According to r²SCAN, MnFe2Ni2 in P4/mmm, #123 has a calculated band gap of 0.0 eV.
According to HSE12s, MgY3Ir3Zn2 in Amm2, #38 has a calculated band gap of 0.0 eV.
According to HISS, Cr2CoB2 in P4/mbm has a calculated band gap of 0.0 eV.
At the WC level, Y2FeGa6 in Fm-3m shows a calculated band gap of 0.0 eV.
According to HSE, a (11-20)-oriented TaWMo2P4 surface in P3m1, #156 (4.8 Å film) has a calculated band gap of 0.0 eV.
At the HSE level, a (010)-oriented Ag2SbTe2Se surface in Cmc21, #36 (10.8 Å film) shows a calculated band gap of 0.0 eV.
At the HSE level, a (010)-oriented Ta6W5Mo surface in Immm, #71 (6.8 Å film) shows a calculated band gap of 0.0 eV.
According to HSE, a (110)-oriented ScIrCoSn surface in F-43m, #216 (4.4 Å film) has a calculated band gap of 0.0 eV.